DFT results

Calculations on Os2Al3 (I4/mmm) (stoichiometric crystal) with RPBE + transition-state theory with r2SCAN vibrations (remark: the same calculation in r2SCAN missed its lab check on diffusion in compounds; a lower path may exist; uses lower magnetic states in which it wasn't relaxed) yield an Ea of Os net-transport diffusivity (not tracer) at 300 °C, ⊥ c of 3.87 eV, a lg(D⊥c/(cm²/s)) of Os, net-transport non-tracer diffusivity, T = 100 °C of -55.0, a lg(D⊥c/(cm²/s)) of Os, net-transport non-tracer diffusivity, T = 300 °C of -36.7 and a lg(D⊥c/(cm²/s)) of Os, net-transport non-tracer diffusivity, T = 400 °C of -31.7. Calculations on OsSi (Pm-3m) (stoichiometric crystal) with r2SCAN + transition-state theory with r2SCAN vibrations (remark: this method missed its lab check on diffusion in compounds; a lower path may exist; uses lower magnetic states in which it wasn't relaxed) yield an activation energy for net-transport (not tracer) diffusion of Os at 300 °C of 4.71 eV, a base-10 logarithm of the net-transport diffusion coefficient of osmium, as distinct from its tracer value, in cm²/s at 100 °C of -64.3, a base-10 logarithm of the net-transport diffusion coefficient of osmium, as distinct from its tracer value, in cm²/s at 300 °C of -42.1, a base-10 logarithm of the net-transport diffusion coefficient of osmium, as distinct from its tracer value, in cm²/s at 400 °C of -36.0, a D0 of Os for net transport (not tracer diffusion) of 0.2 cm²/s and a diffusion activation volume of Os, net mass transport rather than tracer of 1.40 atomic volumes.